| formula | symmetry | system | functional | remark | result |
|---|---|---|---|---|---|
| C | Fd-3m | Nb on C's site, charge -1, spin 1, about Td symmetry, nucleus: C with 4 C at 1.52 to 1.54 Å, 5.07 Å from the atom with the most spin, mean of 12 alike | HSE06 | - | ¹³C isotropic hyperfine parameter a_iso 1.37 MHz; axial component b of the carbon-13 hyperfine tensor (A∥ = a + 2b) 0.10 MHz; atomic spin population (Voronoi partitioning) 0.001 electrons |
| 4H-silicon carbide | - | fluorine-scandium pair (Fᵢ–Sc(Si)), 4H polytype, charge +1, spin 1/2, on the quasi-cubic site of Si, about Cs symmetry, nucleus: C with 4 Si at 1.87 to 1.90 Å, 2.75 Å from the atom with the most spin, mean of 2 alike | r²SCAN on HSE06 geometries | in a test radical the isotropic part was over 25% off the all-electron value | ¹³C isotropic hyperfine parameter a_iso 16.1 MHz; axial component b of the carbon-13 hyperfine tensor (A∥ = a + 2b) 6.54 MHz |